Calculated properties

MACE-MPA-0 (machine-learned potential) gives Fe$_{3}$Co$_{2}$Pt (Cmmm, No. 65) (remark: doubtful: it relaxed to a cell whose proportions differ from the given one's by over 8%) a lowest optical phonon frequency at Γ (imaginary shown as negative) of 85.69 cm⁻¹.
SevenNet-l3i5 (machine-learned potential) predicts that CaLaPd$_{4}$As$_{4}$ (C2/m, No. 12) has a lowest optical phonon frequency at Γ (imaginary shown as negative) of 16.65 cm⁻¹.